Calculated properties

Calculations on iron at the titanium position in anatase titania (space group I4$_1$/amd) (charge -2, spin 2, about D2d symmetry, nucleus: Ti with 6 O at 1.87 to 2.02 Å, 3.02 Å from the atom with the most spin, mean of 4 alike) with r2SCAN on HSE06 geometries (remark: not checked against measurements) yield a ⁴⁷Ti quadrupolar coupling constant of 2.59 MHz.